Computed values

Task: estimate the DD-PBE0 on r2SCAN geometries result for an added Ir atom in a-Ga₂O₃ (E_F = E_g/2 above the VBM) (remark: not checked against measurements; a learned potential made the glass).
Answer: charge state with the lowest formation energy 3 e

Q: What does RPBE//rev-vdW-DF2 give for *Ir(CH₂CHCH₂)₃ → *Ir(CH₂CHCH₂)₂ + *CH₂CHCH₂ on Ir(111) (CH₂CHCH₂ precoverage 3.1 nm⁻²) (1.61 nm² of surface per periodic cell) (remark: the clean surface's value is doubtful; it binds differently on the clean surface)?
A: The transition-state destabilisation relative to the clean surface, both energies referenced to the gas (positive = less stable) is 1.05 eV.

Q: What does DFT-r2SCAN give for cadmium sulphide (CdS) (space group F4̄3m) (under [100] uniaxial tensile stress) (remark: past the first instability in r2SCAN; on a coarse k-mesh that may miss the band edges)?
A: The E_g at the highest stress reached with r2SCAN is 0.00 eV.

Task: estimate the optB88-vdW//rev-vdW-DF2 result for Co(CO)₃(NO)* → Co(CO)₃* + NO* on Co/Si-terminated CoSi₂(110) (remark: the same calculation in rev-vdW-DF2 missed its lab check; the saddle has no imaginary mode on a rigid slab; it probably has a faster way to split; the top lies below the separated reactants or products).
Answer: transition-state energy referenced to the vapor-phase reactant -2.39 eV

Q: What does HSE06 ΔSCF give for a Si atom (bonded to 1 N at 1.76 Å, 1 O at 1.79 Å and 2 C at 1.80 to 1.82 Å; bonded to the added N; 0.9 Å into the 4H-SiC from the interface) at N on C's site with added H (charge +2; 0.5 Å into the 4H-SiC from the interface) in a stack of SiO2 on 4H-SiC(11-20) (remark: atoms' shifts narrowly missed their lab check; one small model of the interface; the frozen core made Si's shifts 12% too large in test molecules)?
A: The Si 2p XPS peak shift toward higher binding energy relative to the mean line inside defect-free 4H-SiC is 2.75 eV.

Q: What does DD-r2SCAN + one-dimensional multiphonon theory with HSE06 coupling give for N_O in hafnia (HfO₂) (space group Pca2₁) (O site, CN = 3 (Hf), d_avg = 2.10 Å, M = 1 μB (q = 0), 0 μB (q = -1), metastable at q = -1) (remark: other routes probably dominate; such values missed their lab check badly, and real capture can be far faster)?
A: The direct nonradiative multiphonon hole capture cross section at T = 300 K, initial charge state -1 is 7.8e-19 cm².

Task: estimate the r2SCAN ΔSCF on HSE06 geometries result for an In atom (bonded to 1 N at 2.07 Å and 4 O at 2.12 to 2.21 Å; bonded to the added N; 1.2 Å into the amorphous InGaZnO4 from the interface) at an O vacancy with 2 N in place of 2 O beside it (charge 0; 2.6 Å into the amorphous InGaZnO4 from the interface) in a stack of atomistic model 2 of the all-amorphous SiO₂-on-InGaZnO₄ stack (remark: atoms' shifts narrowly missed their lab check; one small model of the interface; includes a wider rearrangement of the stack; atoms move off their sites).
Answer: In 3d core-level shift with respect to the mean binding energy in the interior of a-InGaZnO₄ without the defect -0.15 eV

Q: What does HISS give for Ga on Hf's site near the interface of amorphous HfO2 on amorphous InGa3Zn2O8 (1.9 Å into the amorphous HfO2 from interface 1, at a site bonded to 6 O, Fermi level at the VBM of amorphous InGa3Zn2O8, against α-Ga and hcp Hf) (remark: one site in one model; a hybrid's energy for a metal is a doubtful reference; not checked against measurements)?
A: The formation energy of the defect with charge q = 0 is 7.42 eV and the formation energy of the defect with charge q = -1 is 9.26 eV.